amorphous In-Ga oxide (In:Ga = 2:1), In atom (neighbours O at 2.14, 2.14, 2.19, 2.20 and 2.39 Å; H at 1.78 Å; nearest metal In at 2.97 Å; 1.78 Å from the defect) at interstitial H (charge -1; as H on metal; nearest metals In at 1.8 Å, In at 1.9 Å, In at 2.9 Å, In at 3.0 Å and Ga at 3.7 Å); r²SCAN (remark: such values missed their lab check, which had only other elements; a learned potential made the glass; usually not the lowest form at this charge); indium-115 quadrupolar coupling C_Q: -88 MHz; EFG asymmetry parameter η: 0.55
ordered Ga0.75Al0.25P (space group P-43m), substitutional copper on the aluminum site, alloy with an ordered atomic arrangement; HSE; distance between Cu and its nearest neighbor P in the 0 charge state: 2.28 Å; Cu displacement from the ideal lattice site, charge state 0: 0.09 Å; distance between Cu and its nearest neighbor P in the -1 charge state: 2.30 Å; Cu displacement from the ideal lattice site, charge state -1: 0.01 Å; distance between Cu and its nearest neighbor P in the -2 charge state: 2.28 Å; Cu displacement from the ideal lattice site, charge state -2: 0.01 Å
Al (space group Fm-3m), random distribution of Zr on the Al sublattice, 2.9 defects per 100 lattice sites; GGA-PBEsol; smallest nearest-neighbour separation between zirconium atoms: 2.94 Å; shortest Zr–Al distance: 2.82 Å; smallest nearest-neighbour separation between aluminum atoms: 2.77 Å
amorphous In-Zn oxide (In:Zn = 5:1), O atom (of a hydroxyl; neighbours In at 2.16 Å (which has 6 O), In at 2.25 Å (5 O); H at 0.981 Å; 0.98 Å from the defect) at interstitial H (charge +1; as a hydroxyl; nearest metals In at 2.6 Å, In at 2.6 Å, In at 2.6 Å, In at 2.8 Å and In at 3.4 Å), 1 eV broadening, energy scale calibrated to ZnO's measured peak; LAK with a full core hole on r2SCAN geometries (remark: such values missed their lab check; a learned potential made the glass); O K-edge absorption threshold (taken at a cross-section of 0.25 Mb): 533.00 eV; O K-edge absorption centroid position in the 528–548 eV window: 539.18 eV; 1st peak energy in O K-XANES (of 3 peaks): 535.2 eV; energy of the 2nd of 3 peaks in the O K-edge XANES: 538.9 eV; energy of the 3rd of 3 peaks in the O K-edge XAS spectrum: 545.4 eV
5-atom antimony nucleus on the clean TaC(100) surface, minimum-energy configuration found, non-reacted with the surface; GGA-PBEsol (remark: the same calculation in r2SCAN+rVV10 missed its lab check); energy gain per atom on clustering of isolated adatoms (positive if clustering is favorable): -0.28 eV; ΔE for detaching one adatom to infinite separation on the surface: -0.17 eV; binding energy per atom relative to free atoms (positive = bound): 3.32 eV
AlN(10-10) surface with one terminal Al-F bond per top-layer Al and one terminal N-H bond per top-layer N, etch step *NH + HI(g) → I (on 1 Al) + *NH-H (HI splitting its H-I bond), simulation cell of 0.93 nm²; rev-vdW-DF2//r2SCAN+rVV10 (remark: not checked against measurements); adsorption energy of the pre-reaction complex (negative if exothermic): -0.38 eV; ΔE (separated reactants → product): 1.87 eV
reaction HfCp2NCl* + H* → HfCp2N* + HCl* on Hf/N-terminated HfN(100); r2SCAN+rVV10//rev-vdW-DF2 (remark: the same calculation in rev-vdW-DF2 missed its lab check; a much lower path may exist; only an estimate, as no saddle converged; a reactant or product has no intact minimum); transition-state energy relative to the separately adsorbed reactants: 3.68 eV
Nb-doped 2H-MoTe2 (P63/mmc) with 4.17% of Mo sites substituted (5.4×10²⁰ cm⁻³), non-SOC calculation, bulk layered phase, ordered array of charge-neutral dopants, undoped lattice constants from r2SCAN+rVV10; TASK on r2SCAN+rVV10 geometries (remark: the same calculation in HSE06 missed its lab check); rigid-band optical effective mass of the undoped host along the c axis at the same hole density: 2.01 m₀; optical (conductivity) effective mass of holes normal to the c axis (undoped host, RBA, same carrier density): 0.926 m₀